First-principles data

crystal & symmetry & method & result \\
\hline
Ge3Si2 & I41/amd, No. 141 & r2SCAN & energy of formation 0.01 eV per atom \\
LuCr2Si2 & I4/mmm, No. 139 & HSE06 & lowest optical phonon at the zone centre (negative if imaginary) 138.1 cm⁻¹ \\